Crystal	Space group	Theory	DOS within ~0.2 eV of EF [states/eV per atom]
Nb2CdCl6	C2/m	r2SCAN+D3(BJ)	0.221